Computed values

With r2SCAN+rVV10, we obtain for monoclinic KTl2Cl4 (C2/m) a hole effective mass along the b axis of 1.2 m₀, a hole effective mass at 8 degrees from the direction perpendicular to the ab plane of 2.7 m₀ and an effective hole mass along a direction 8° from the a axis of 45 m₀.

Calculations on triclinic Cd3V4(PO4)6 (P-1) with r2SCAN+U yield a minimum P–O interatomic distance of 1.52 Å, a minimum V–O interatomic distance of 1.90 Å and a minimum Cd–O interatomic distance of 2.21 Å.

With r2SCAN shifted to the HSE06 gap, we obtain for Ta2Rh2InSb (I-42d) a calculated onset–gap separation (E_onset − E_gap) of 0.27 eV, a threshold energy for direct absorption of 10 per micrometer of 2.11 eV, an α_direct at λ = 589 nm of 9.7 per μm and an ideal solar cell efficiency for a 0.5 μm thick absorber with direct absorption only of 26.3 %.

Calculations on monoclinic Ba2CeCu2Se5 (C2/m) with r2SCAN + spin-orbit coupling yield a r2SCAN band gap with spin-orbit coupling of 0.15 eV.

Calculations on tetragonal LaZrIr2Zn (I-4m2) with r²SCAN yield a V/N of 21 A^3/atom.

Calculations on hexagonal Ba4Sb2O9 (P6_3/m) with r²SCAN yield an electron effective mass for density of states calculations of 0.44 m₀, a Nc at 300 K of 7.3e+18 cm⁻³, an energy separation to the next conduction band of 0.63 eV, an effective hole mass of 4.6 m₀, a hole density-of-states effective mass of 14 m₀ and an effective density of states in the valence band at 300 K of 1.3e+21 cm⁻³.

Calculations on ScCo2NiB (P4/mmm) with r²SCAN yield a Vzz(B) of -0.02 ×10²¹ V/m².

Calculations on hexagonal Sc3Rh2In3 (P-62m) with r²SCAN yield an interband contribution to ε2 at 3 eV of 14 and an interband contribution to ε2 at 5 eV of 7.6.

Calculations on tetragonal Ba2Sr2Bi2Se (I4/mmm) with r2SCAN+rVV10 yield a Pugh's ductility index (B/G) of 1.78, a compressional wave velocity of 3.19 km s⁻¹, a shear wave velocity of 1.81 km s⁻¹, a mean sound speed of 2.01 km s⁻¹, a characteristic Debye temperature Θ of 173 K and a minimum lattice thermal conductivity κ_min of 0.31 W/mK.

Calculations on orthorhombic Y3Cu2Ga7 (Cmmm) with r²SCAN yield a worst-axis ρ0λ of 39.7 ×10⁻¹⁶ Ω m².

With r²SCAN, we obtain for orthorhombic Na2TiSiS5 (Cmc2_1) an E_f of -1.3 eV per atom.

Calculations on monoclinic BaAgIn (C2/m) with r²SCAN yield a bulk elastic modulus of 29 GPa.

Calculations on monoclinic Be3(AsO4)2·2H2O (C2/c) with r²SCAN yield a 11 component of the elastic stiffness tensor in Voigt notation of 99.1 GPa, a 12 component of the elastic stiffness tensor in Voigt notation of 13.4 GPa, a 13 component of the elastic stiffness tensor in Voigt notation of 41.5 GPa, a 22 component of the elastic stiffness tensor in Voigt notation of 109 GPa, a 23 component of the elastic stiffness tensor in Voigt notation of 16.0 GPa and a 33 component of the elastic stiffness tensor in Voigt notation of 122 GPa.

Calculations on monoclinic Tl2MnSb2S6 (C2/m) with r2SCAN+rVV10 yield a Vzz(Sb) of 2.16 ×10²¹ V/m², a Sb quadrupolar asymmetry parameter ηQ of 0.43, a Sb quadrupolar coupling magnitude of 28.4 MHz and a highest nuclear quadrupole resonance frequency of antimony of 8.24 MHz.

Calculations on CrRh6Al (P4/mmm) with r²SCAN yield a net magnetization of 0.0 μ_B/atom.

Calculations on hexagonal Sc3Rh2IrSn3 (P-62m) with r²SCAN yield a Vzz(Sn) of 13.7 ×10²¹ V/m² and a Sn quadrupolar asymmetry parameter ηQ of 0.44.

Calculations on Cs4Th2(P2S6)3 (P-1) with r2SCAN+rVV10 yield a me* of 6.10 m₀.

With r2SCAN+U, we obtain for monoclinic Ce2HCl3 (C2/m) a hole effective mass along the b axis of 1.6 m₀ and a hole effective mass along a of 18 m₀.

With r2SCAN+rVV10, we obtain for triclinic C9H8CuN4O3 (P-1) a me* of 48.00 m₀.

With r2SCAN+rVV10, we obtain for Zr5Bi4 (I4/m) a D(EF) with spin-orbit interaction of 0.81 per eV per atom.

With r2SCAN+rVV10, we obtain for rhombohedral RbBiTeSe (R3m) an ab-plane hole mass of 1.0 m₀ and an effective hole mass along the crystallographic c axis of 3.9 m₀.

With HSE, we obtain for PbCo2(AsO4)2 (R-3) a calculated smallest direct band-gap energy Eg,dir of 3.86 eV and a calculated band gap with SOC of 3.57 eV.

With r2SCAN+rVV10, we obtain for trigonal CsTlSnBr6 (P312) a minimum Sn–Br interatomic distance of 2.62 Å, a minimum Tl–Br interatomic distance of 3.29 Å and a minimum Cs–Br interatomic distance of 3.56 Å.

With r²SCAN, we obtain for rhombohedral Sr5Ga9 (R-3m) a worst-axis ρ0λ of 115 ×10⁻¹⁶ Ω m².

With r²SCAN, we obtain for tetragonal LaScPd2 (P4/mmm) an interband contribution to ε2 at 0.5 eV of 43, an interband contribution to ε2 at 0.75 eV of 22, an interband contribution to ε2 at 1 eV of 15, an interband contribution to ε2 at 1.25 eV of 18, an interband contribution to ε2 at 1.5 eV of 18 and an interband contribution to ε2 at 2 eV of 14.

Calculations on Cs2ZnCoO4 (Fddd) with r2SCAN+U yield a calculated smallest direct band-gap energy Eg,dir of 1.74 eV.

With r2SCAN + spin-orbit coupling, we obtain for orthorhombic V3Rh3Ir2 (Immm) an anisotropy constant K of 0.77 MJ/m³, an E_MAE of 0.53 meV per magnetic atom and a magnetization due to electron spin of 0.20 T.

With r²SCAN, we obtain for hexagonal Hf4PN3 (P6_3/mmc) an orbital-resolved DOS at EF for Hf 5d (eV⁻¹ per Hf atom) of 0.27, an orbital-resolved DOS at EF for P 3p (eV⁻¹ per P atom) of 0.067 and an orbital-resolved DOS at EF for N 2p (eV⁻¹ per N atom) of 0.050.

With r²SCAN, we obtain for Y5Ir2Pb (I4/mcm) a plasma energy of 2.16 eV, an RMS Fermi velocity of 2.25 ×10⁵ m/s, a ρλ of 26.9 ×10⁻¹⁶ Ω m², a smallest principal plasma frequency of 2.15 eV, a maximum Drude plasma frequency of 2.18 eV and a ρλ product along the best axis of 24.6 ×10⁻¹⁶ Ω m².

With r²SCAN, we obtain for tetragonal La14YSc (P4/mmm) an average volume of lanthanum atoms by Bader partitioning of 36.6 Å^3, an average volume of yttrium atoms by Bader partitioning of 32.3 Å^3 and an average volume of scandium atoms by Bader partitioning of 29.7 Å^3.

Calculations on NaNb2O4(PO4) (P212121) with r2SCAN + spin-orbit coupling yield an energy separation of the spin-split valence bands of 0.00 meV and a spin splitting of the conduction band of 0.00 meV.

With r2SCAN+rVV10, we obtain for monoclinic SrCa5P4 (C2/m) a 11 component of the elastic stiffness tensor in Voigt notation of 39.1 GPa, a 12 component of the elastic stiffness tensor in Voigt notation of 45.5 GPa, a 13 component of the elastic stiffness tensor in Voigt notation of 9.1 GPa, a 22 component of the elastic stiffness tensor in Voigt notation of 97.3 GPa, a 23 component of the elastic stiffness tensor in Voigt notation of 27.4 GPa and a 33 component of the elastic stiffness tensor in Voigt notation of 122 GPa.